Simulation summary

When an O atom (neighbours Ga at 1.86 Å (which has 4 O), In at 2.06 Å (5 O), In at 2.20 Å (5 O)) in amorphous InGaZnO4 generated with a cooling rate of 3 K/ps (sample from quench run 2, no defects, structurally rearranged to lower energy, line broadening of 1 eV, absolute energy scale set by the measured peak of ZnO) is calculated with r2SCAN with half a core hole (remark: not checked against measurements; a learned potential made the glass), the peak cross-section of the O K-edge absorption (1st of 3 peaks) is 0.74 Mb, the peak cross-section of the O K-edge absorption (2nd of 3 peaks) is 1.20 Mb and the peak cross-section of the O K-edge absorption (3rd of 3 peaks) is 0.47 Mb.